Computed values

With TASK, we obtain for an oxygen vacancy (V_O) in the vicinity of the β-Ga2O3(-201)/amorphous Al2O3 interface (β-Ga2O3 side of interface 1, 3.3 Å deep, site bound to 3 Ga atoms) (remark: one site in one model; shallow levels aren't counted) a most stable charge state q with Fermi level at the valence-band maximum of β-Ga2O3 of 2 e and a stable charge with the Fermi level at the CBM of β-Ga2O3 of 0.00 e.